| Crystal | Space group | System | Theory | Remark | Result |
|---|---|---|---|---|---|
| gas-phase dissociation AsH2(NHMe) → AsH(NHMe) + H | - | - | r2SCAN-D4//ωB97X-D3(BJ) | not checked against measurements | bond dissociation energy at 0 K 2.78 eV |
| amorphous GaZnO_x (Ga/Zn = 1/5) | - | Zn atom (bonded to 4 O; 3.72 Å from the defect) (the lower in coupling of 2 such) at an O vacancy holding two H (charge +2; as one H on metal and a hydroxyl; the missing O was bonded to 2 Ga and 1 Zn; nearest metals Ga at 1.4 Å, Zn at 1.9 Å, Ga at 2.3 Å, Zn at 3.6 Å and Zn at 3.6 Å) | r²SCAN | such values missed their lab check; a learned potential made the glass; includes a lasting rearrangement of the glass | quadrupole coupling C_Q of ⁶⁷Zn -16.5 MHz; field-gradient asymmetry η 0.45 |
| vacuum-separated ZrO$_2$ (010) slab containing 6 cation planes and constructed from the non-centrosymmetric orthorhombic structure (space group Pca2_1) | - | polar axis c, with 2 HCl taken up on each face per 27 Å² cell | r2SCAN on r2SCAN+rVV10 geometries | not checked against measurements; sensitive to the arrangement of H | magnitude of the difference between its faces' vacuum levels 0.00 eV |
| wurtzite beryllia | P6$_3$mc, hexagonal | S incorporated on the O sublattice, in the growth that favours it most, with chemical potentials relative to the elements of 0 eV for S and -3.51 eV for O | r2SCAN with HSE06 band edges | an unsure finite-size correction; not checked against measurements | formation energy with Fermi level at valence band top (charge +4) -1.22 eV; formation energy with Fermi level at valence band top (charge +3) -0.69 eV |
| 4H-carborundum | - | Cu incorporated on the Si sublattice, on the hexagonal site of Si, net spin 3 μB at charge 0 and 2 μB at charge -1 | HSE06 + one-dimensional multiphonon theory | other routes probably dominate; such values missed their lab check badly, and real capture can be far faster | direct multiphonon capture cross-section at 300 K (hole capture at charge -1) 1e-21 cm²; direct multiphonon capture cross-section at 150 K (hole capture at charge -1) 1e-21 cm²; direct multiphonon capture cross-section at 450 K (hole capture at charge -1) 1.7e-21 cm²; direct multiphonon capture coefficient at 300 K (hole capture at charge -1) 9.2e-15 cm³/s; activation energy of the capture cross-section near 300 K (hole capture at charge -1) 0.02 eV |
| ScAl | Pm$\bar{3}$m, cubic | oxygen trapped by the aluminum vacancy, O next to 1 Al and 4 Sc, including the vacancy's formation, O taken from H2O with release of H2, removed Al referred to the pure element | r²SCAN | not checked against measurements | solution energy (without zero-point energy) -1.62 eV; solution energy (with zero-point energy) -1.84 eV |
| amorphous TiO$_2$ with 4.1 OH per 100 Å² of surface | - | reaction O-[C4H12NSi]* + MoO2Cl2 → O-MoOCl2(O[C4H12NSi])* at a full inhibitor layer of bis(dimethylamino)dimethylsilane (bound by SiMe2(NMe2)2 + H* → SiC4H12N* + C2H7N; 2.0 per nm²), 1.46 nm² cell, gas at 10 Pa | transition-state theory on optB88-vdW//r2SCAN+rVV10 | not checked against measurements; one patch of a glass that a learned potential made; the product can fall back, so it assumes a further step that takes 1 s; with estimated vibrations | log10 of the net rate per site in s⁻¹, ignoring competing reactions (250 °C) -4.0; log10 of the net rate per site in s⁻¹, ignoring competing reactions (400 °C) -6.3; log10 of the net rate per site in s⁻¹, ignoring competing reactions (550 °C) -7.7 |
| wurtzite GaN with Ca on 16.7% of the cation sites and Si on 16.7% of the cation sites | - | (0001) film at +2% biaxial strain, one quasi-random Ga32Ca8Si8N48 cell, single domain | r²SCAN | not checked against measurements | elastic constant C11 245 GPa; elastic constant C12 95 GPa; elastic constant C13 90 GPa; elastic constant C33 260 GPa; elastic constant C44 82 GPa |